Task: estimate the transition-state theory on HSE06-D3(BJ)//r2SCAN+rVV10 result for the reaction O-AlMe(OiPr)* + NH2 → O-Al(OiPr)(CH2)* + NH3 (hydrogen abstraction by a radical; following O-H* + AlMe2(OiPr) → O-AlMe(OiPr)* + CH4; the grafted Al is bonded to one O and one OH of the surface) on (101) surface of α-cristobalite SiO2 with 4.9 Q³ silanols per nm² (slab area 1.63 nm² per cell) (remark: not checked against measurements; a higher saddle may lie on the way; a lower path may exist; depends by tenths of an eV on whether the radical is hydrogen-bonded; depends on whether the radical takes a hydrogen bond).
Answer: log10 of the rate constant of crossing the barrier in s⁻¹ (from the adsorbed state, 100 °C) 2.8 and log10 of the rate constant of crossing the barrier in s⁻¹ (from the adsorbed state, 200 °C) 5.2

Q: What does transition-state theory on HSE06-D3(BJ)//r2SCAN+rVV10 give for the reaction N-H* + Ta(OEt)5 → N-Ta(OEt)4* + EtOH (first ligand exchange) on NH2/NH-terminated β-Si3N4(0001) (6.0 and 6.0 nm⁻², respectively) (slab area 1.50 nm² per cell) (remark: r2SCAN+rVV10 missed its lab check on barriers; the products lie above the transition state)?
A: The log10 of the rate constant of crossing the barrier in s⁻¹ (from the adsorbed state, 100 °C) is 3.0, the log10 of the rate constant of crossing the barrier in s⁻¹ (from the adsorbed state, 200 °C) is 5.1, the log10 of the rate constant of crossing the barrier in s⁻¹ (from the adsorbed state, 300 °C) is 6.4 and the log10 of the rate constant of crossing the barrier in s⁻¹ (from the adsorbed state, 400 °C) is 7.4.

Q: What does transition-state theory on HSE06-D3(BJ)//r2SCAN+rVV10 give for the reaction Ga(C2H5)3(g) → Ga(C2H5)2* + C2H5* (dissociative adsorption; Ga(C2H5)2 goes to the Ge rest atom and C2H5 to the Ge adatom) at an adatom and the nearest rest atom (bare Ge and bare Ge) on clean adatom-covered Ge(111)-(2×2) surface (periodic surface cell, 1.66 nm²) (remark: r2SCAN+rVV10 missed its lab check on barriers)?
A: The log10 of the rate constant of crossing the barrier in s⁻¹ (from the adsorbed state, 300 °C) is 8.8, the log10 of the rate constant of crossing the barrier in s⁻¹ (from the adsorbed state, 400 °C) is 9.4 and the log10 of the rate constant of crossing the barrier in s⁻¹ (from the adsorbed state, 500 °C) is 9.8.